Simulation summary

Co4Hf2Si3Ge [Amm2] / DFT-PBEsol / formation energy -0.75 eV per atom
MoNi7 [P-6m2] / SevenNet-l3i5 (machine-learned potential) / formation energy -0.07 eV per atom
OsS2I12 [C2/m] / r2SCAN+rVV10 (remark: doubtful: it includes the strain energy of another functional's geometry) / formation energy -0.23 eV per atom
Ca2Au3P [R-3m] / DFT-HSE06 (remark: doubtful: it includes the strain energy of another functional's geometry) / formation energy -0.50 eV per atom
Hf3PtS7Se [P3m1] / SCAN (remark: doubtful: it includes the strain energy of another functional's geometry) / formation energy -1.45 eV per atom
Rh2AgGe [Pm-3m] / SevenNet-l3i5 (machine-learned potential) / formation energy -0.18 eV per atom
Bi2Te2ICl [P3m1] / r2SCAN+D3(BJ) / formation energy -0.61 eV per atom
Ca2TaO4 [I4/mmm] / DFT-HSE06 / formation energy -2.81 eV per atom
Pt5Cu3 [P4/mmm] / DFT-PBEsol / formation energy -0.09 eV per atom
MgPtO3 [P6322] / MACE-MPA-0 (machine-learned potential) / formation energy -1.38 eV per atom
Ta4VB6 [Cmmm] / SOGGA11 / formation energy -0.72 eV per atom
TaTiCo3Cu [R3m] / r2SCAN+rVV10 (remark: doubtful: the cells may be in different spin or electronic states, so their differences needn't come from the stated change) / formation energy -0.04 eV per atom
LaPb2BiO6 [R-3] / DFT-PBEsol / formation energy -1.68 eV per atom
SnTiBr6 [Fm-3m] / optB86b-vdW / formation energy -1.14 eV per atom
Y2Ir4InGe3 [P-4m2] / r2SCAN+SOC (remark: doubtful: it includes the strain energy of another functional's geometry) / formation energy -0.74 eV per atom
pentlandite-type Co9Se8 / DFT-PBEsol / formation energy -0.33 eV per atom [experimental value: formation enthalpy -617.6 kJ/mol (298.15 K, direct synthesis calorimetry)]
Sc6SnGeO4 [C2/m] / r2SCAN+rVV10 (remark: doubtful: it includes the strain energy of another functional's geometry) / formation energy -2.32 eV per atom
PdTe5 [C2/m] / DFT-r2SCAN (remark: doubtful: it relaxed to a cell whose proportions differ from the given one's by over 8%) / formation energy -0.13 eV per atom
InGa3Tl4Se8 [P3m1] / rev-vdW-DF2 / formation energy -0.30 eV per atom
Ga2AlN3 [C2221] / PBEsol+D3(BJ) (remark: doubtful: it includes the strain energy of another functional's geometry) / formation energy -0.88 eV per atom
Fe5Co6Pb [Immm] / DFT-PBEsol / formation energy 0.13 eV per atom
GaB2As3 [Imm2] / PBEsol+D3(BJ) (remark: doubtful: it includes the strain energy of another functional's geometry) / formation energy 0.01 eV per atom
NaBe2Zn2P3 [R3m], R3m order with 67% unlike pairs / DFT-HSE06 / formation energy -0.33 eV per atom
CaAg2GeS3Se [P21] / DFT-HSE06 / formation energy -0.81 eV per atom